Calculated properties

PtNi6AgAl8 (Cmmm)
functional: AM05
DOS within ~0.4 eV of EF: 0.390 states/eV per atom

Mo₇V (R3̄m, No. 166), Nb dopant on a vanadium site (Nb(V)), substituted fraction x = 1/4
functional: r²SCAN
unit cell dimension a: 8.874 Å
c lattice constant: 10.88 Å
average of the 8 shortest interatomic distances from the doping site: 2.739 Å
atomic volume change ΔΩ/Ω0: 0.926 %

Zr2Sn, (100) film, about 8 Å thick, with Al for the outermost Sn
functional: WC
DOS within ~0.2 eV of EF: 1.363 states/eV per atom

In5P4As (I-4)
functional: PET-OMat-S (machine-learned potential)
elastic stiffness c44: 40.33 GPa
Poisson's ratio (Hill): 0.270
Vickers hardness predicted by an empirical model: 4.576 GPa
longitudinal sound speed in the polycrystalline material: 4.504 km s⁻¹
shear sound speed (polycrystalline): 2.528 km s⁻¹
Debye temperature ΘD from the average sound velocity: 278.9 K

CuNiLa₂Ge₂ (112̄0) surface (P6̄m2, No. 187), 8.3 Å thick film
functional: r²SCAN
DOS within ~0.2 eV of EF: 0.830 states/eV per atom

Nb2W5C2N5 (P-6m2), P substituting for N (site 3 of 3), 20% P
functional: mBEEF
DOS within ~0.4 eV of EF: 0.315 states/eV per atom

HfTa3Si2 (Fmm2)
functional: r2SCAN+SOC
DOS within ~0.4 eV of EF: 0.509 states/eV per atom

Ga₄ZnIr (I4/mcm, No. 140), neutral Ir vacancy (V(Ir)), 24-atom simulation cell, with respect to the elemental phases
functional: TM
remark: doubtful: it includes the strain energy of another functional's geometry
defect formation enthalpy ΔHf: 2.2 eV